We ran ωB97M-V//ωB97X-D3(BJ) on gaseous YCl3(OH2) (name: aquatrichloroyttrium) and found that its E(cation//cation) − E(cation//neutral) is -1.08 eV and its anion relaxation energy (E_relaxed − E_neutral geometry) is -0.33 eV.
When gaseous WO2 (name: tungsten dioxide) is calculated with ωB97M-V//ωB97X-D3(BJ) (remark: spin-contaminated), the E(cation//cation) − E(cation//neutral) is -0.07 eV and the anion relaxation energy (E_relaxed − E_neutral geometry) is -0.16 eV.
When gaseous GeMe2F (name: fluorodimethylgermanium) is calculated with ωB97M-V//ωB97X-D3(BJ), the E(cation//cation) − E(cation//neutral) is -1.16 eV and the anion relaxation energy (E_relaxed − E_neutral geometry) is -0.68 eV.
When gaseous Ga(OH)3 (name: trihydroxogallium) is calculated with ωB97M-V//ωB97X-D3(BJ), the E(cation//cation) − E(cation//neutral) is -0.81 eV.
When gaseous ZrCl(NMe2) (name: chloro(dimethylamido)zirconium) is calculated with ωB97M-V//ωB97X-D3(BJ) (remark: a ground state's spin is unsure), the E(cation//cation) − E(cation//neutral) is -0.22 eV and the anion relaxation energy (E_relaxed − E_neutral geometry) is -0.08 eV.
When gaseous SiI4 (name: silicon tetraiodide) is calculated with ωB97M-V//ωB97X-D3(BJ), the E(cation//rearranged cation) − E(cation//neutral) is -0.49 eV and the anion relaxation energy (E_relaxed − E_neutral geometry) is -0.84 eV.
We ran ωB97M-V//ωB97X-D3(BJ) on gaseous Nb(NEt2)3 (name: tris(diethylamido)niobium) and found that its E(cation//rearranged cation) − E(cation//neutral) is -0.69 eV.
We ran ωB97M-V//ωB97X-D3(BJ) on gaseous SnHMe3 (name: hydridotrimethyltin) and found that its E(cation//cation) − E(cation//neutral) is -1.01 eV.